Calculated properties

Compound, Space group, System, Functional, Result
HfTa2Ge6, "C222, orthorhombic", -, DFT (PBEsol), formation energy -0.4 eV atom⁻¹
ordered W0.5Mo0.5B2, "R3m, rhombohedral", "N at the B position (site 2 of 4), sublattice concentration 1/16", DFT (PBEsol), density of states within about 0.4 eV of the Fermi energy 0.307 states/eV per atom
W3MoS2Se6, P3m1, -, PBE+D3(BJ), cell length a 3.246 Å; unit-cell parameter c 25.22 Å
Mg3SSe2, "P-3m1, trigonal", -, LAK, calculated minimum vertical band gap 3.656 eV